| formula | space group | case | theory | result |
|---|---|---|---|---|
| BaP2O6 | P1 | - | DD-RSH-CAM with spin-orbit coupling | calculated excess of the smallest direct bandgap over the fundamental bandgap at the DD-RSH-CAM level 0.00 eV |
| AuY2 | #62 | - | DFT (r2SCAN) | formation enthalpy -0.7 eV per atom |
| Na3H2(OH) | Cm | - | DFT (r2SCAN) | magnetic moment 0.0 μB/atom |
| CaN2 | #15 | - | r2SCAN+rVV10 | lowest plasma frequency ω_p along any direction 3.12 eV; largest principal value of the plasma frequency tensor 5.96 eV; RMS Fermi velocity v_F,rms 5.47 10⁵ m/s; ρ × λ 10.8 10⁻¹⁶ Ω m²; product of bulk resistivity and mean free path along the most favourable axis 7.8 10⁻¹⁶ Ω m²; ρλ along the worst axis 27.3 10⁻¹⁶ Ω m² |
| Pt3SrP | #129 | element: Pt | r2SCAN, initial state alone | mean initial-state Pt 4f7/2 core-level binding energy 70.98 eV; maximum Pt 4f7/2 BE difference between sites (initial-state estimate) 0.45 eV |
| ordered LiNi2Ge0.5Si0.5 | #123 | - | phonons alone in r2SCAN, at 300 K | electronic mean free path ℓ at room temperature calculated with r²SCAN 11.1 nm |
| Au3Lu2 | #139 | - | isotropic Eliashberg theory in PBEsol | T_c (isotropic Migdal–Eliashberg) 0.0 K |
| Cd2Pd2Ba | #139 | - | DFT (r2SCAN) | volume 24 Å³ per atom |
| Ir3PtB | P3m1 | - | DFT (r2SCAN) | net transport spin polarization along the majority-spin direction 0.0 %; lowest plasma frequency ω_p along any direction 3.94 eV; largest principal value of the plasma frequency tensor 6.85 eV; ρ × λ 7.4 10⁻¹⁶ Ω m²; product of bulk resistivity and mean free path along the most favourable axis 6.0 10⁻¹⁶ Ω m²; ρλ along the worst axis 13.8 10⁻¹⁶ Ω m² |
| ZnPtPd4Se | #123 | - | DFT (r2SCAN) | solar absorptance of a flat surface 34 %; plasmonic quality factor −ε_1/ε_2 at 633 nm 0.56; reflectance (633 nm) 67 %; T_vis (daylight, 10 nm thick film) 23 %; reflectivity difference ΔR between polarisations at λ = 633 nm 2 points; average interband ε_2 from 800 to 2500 nm 62.7 |
| ScAgS2 | #164 | - | r2SCAN+rVV10 | D_calc 4.71 g cm⁻³; cohesive energy 4.80 eV per atom |
| ordered Sr0.25Ca0.75Bi | #221 | - | DFT (r2SCAN) | calculated electronic band gap 0.0 eV |
| TbCrC2 | Pnma | - | DFT (r2SCAN) | formation enthalpy -0.2 eV per atom |
| In2Ni3Se2 shandite | - | - | DFT-PBEsol | room-temperature resistivity 38 μΩ-cm |
| TbZnSbO | P4/nmm | - | PBEsol, harmonic | maximum phonon frequency (PBEsol) 530 cm^-1; most negative phonon frequency (PBEsol, 0 if no imaginary modes) 0 cm^-1; softest optical mode frequency at q = 0 in GGA-PBEsol (negative if unstable) 53 cm^-1 |
| InZr3C | #221 | wavelength: 450, thickness: 10 | DFT-PBEsol | CIELAB chroma C*_ab 8; solar absorptance of a flat surface 48 %; T_vis (daylight, 10 nm thick film) 15 %; bandwidth of hyperbolic dispersion 0.00 eV; reflectivity difference ΔR between polarisations at λ = 450 nm 0 points |